Simulation summary

[DFT (r2SCAN)] one Tl interstitial in porous carbon-doped oxide (SiCOH) with a methyl-to-Si ratio of 2/3, charge 0, mean over cells' lowest sites (remark: not checked against measurements; the glass is a bond-switching model): E_sol vs. bulk Tl = 1.66 eV, dissolution energy with respect to a free Tl atom = -0.42 eV
[optB86b-vdW on r²SCAN geometries] TiSi (Pnma), interstitial Au (remark: not checked against measurements; it pushes an atom of Si off its site): E_sol(Au) vs. bulk Au = 4.19 eV
[RPBE on r²SCAN geometries] RuTi (Pm-3m), Nb dopant on a Ti site (NbTi) (remark: not checked against measurements): dissolution energy of Nb with elemental bulk Nb and Ti as reference states = 0.90 eV
[DFT (r2SCAN)] an extra Sc atom in amorphous sp²-bonded BN, charge +1, Fermi level at mid-gap, mean over cells' lowest sites (remark: not checked against measurements; the glass is a bond-switching model; the guest binds to a flaw of the glass in some cells; an electronic state is unsure; the glass settled further in some cells): E_sol vs. bulk Sc = -3.18 eV, dissolution energy with respect to a free Sc atom = -7.19 eV
[DD-PBE0 on r²SCAN geometries] interstitial Pb in a-SiN:H with 20 at.% H, charge 0, mean over cells' lowest sites (remark: not checked against measurements; the glass is a bond-switching model; the guest binds to a flaw of the glass in some cells): dissolution energy with respect to a free Pb atom = -0.94 eV
[DFT (r2SCAN)] Mn interstitial in a-Al2O3, charge +1, Fermi level at mid-gap, mean over cells' lowest sites (remark: not checked against measurements; a learned potential made the glass; charge or spin leaves the guest in some cells): E_sol vs. bulk Mn = 1.16 eV, dissolution energy with respect to a free Mn atom = -2.07 eV
[rev-vdW-DF2 on r²SCAN+rVV10 geometries] a-Zr2Al2O7, one Ne atom, at one cell's lowest site, centred 2.04 Å from the nearest atom of the undisturbed glass, closest contact Ne to O 2.46 Å (remark: not checked against measurements; a learned potential made the glass; bonds of the glass change): gas insertion energy E_ins (w.r.t. the free gas, negative for binding) = 1.17 eV
[r²SCAN on r²SCAN+rVV10 geometries] amorphous ZrO2, one triplet O2 molecule, at one cell's lowest site, centred 2.09 Å from the nearest atom of the undisturbed glass, closest contact O to O 2.39 Å (remark: not checked against measurements; a learned potential made the glass; bonds of the glass change; the search can miss sites where the gas takes an electron or reacts): gas insertion energy E_ins (w.r.t. the free gas, negative for binding) = 1.13 eV
[optB86b-vdW on r²SCAN geometries] ruthenium monosilicide (RuSi) (Pm-3m), Zn dopant on a Si site (ZnSi), rich limits set by the pure elements or spontaneous vacancies, ignoring other compounds (remark: not checked against measurements; may not be converged with the cell's size): Zn impurity formation energy in the Ru-rich limit, referenced to bulk Zn = -0.36 eV, Zn impurity formation energy in the Si-rich limit, referenced to bulk Zn = 0.24 eV
[DFT (r2SCAN)] rhodium silicide (RhSi) (Pnma), Li dopant on a Si site (LiSi), rich limits set by the pure elements or spontaneous vacancies, ignoring other compounds (remark: not checked against measurements): Li impurity formation energy in the Rh-rich limit, referenced to bulk Li = -0.04 eV, Li impurity formation energy in the Si-rich limit, referenced to bulk Li = 1.65 eV
[PBEsol on rescaled r²SCAN geometries] nickel disilicide (NiSi2) (Fm-3m), V_Ni–H complex, H next to 2 Si, including the vacancy's formation, H taken from H2 gas, removed Ni referred to the pure element (remark: not checked against measurements): E_sol (no ZPE) = 3.17 eV, energy of dissolution (r2SCAN ZPVE included) = 3.20 eV
[PBEsol on r²SCAN geometries] zirconium diboride (ZrB2) (P6/mmm), Ca dopant on a Zr site (CaZr), rich limits set by the pure elements or spontaneous vacancies, ignoring other compounds (remark: not checked against measurements; may not be converged with the cell's size): Ca impurity formation energy in the Zr-rich limit, referenced to bulk Ca = 2.68 eV, Ca impurity formation energy in the B-rich limit, referenced to bulk Ca = -0.56 eV
[DFT (r2SCAN)] Ru2Al3 (I4/mmm), Mg dopant on a Ru site (MgRu) (remark: not checked against measurements): dissolution energy of Mg with elemental bulk Mg and Ru as reference states = 2.06 eV
[DFT (r2SCAN)] dinickel silicide (Ni2Si) (Pnma), interstitial Ta (Ta(i)) (remark: not checked against measurements; the whole cell distorts, so it may depend on the cell's size; it pushes an atom of Ni off its site): E_sol(Ta) vs. bulk Ta = 3.80 eV
[HSE06 on r²SCAN geometries] Ir interstitial in a-La2Hf2O7, charge 0, mean over cells' lowest sites (remark: not checked against measurements; a learned potential made the glass): dissolution energy with respect to a free Ir atom = -3.30 eV
[RPBE on r²SCAN geometries] gold (Au) (Fm-3m), substitutional Li impurity (LiAu) (remark: not checked against measurements): E_sol(Li) vs. bulk Li = -1.41 eV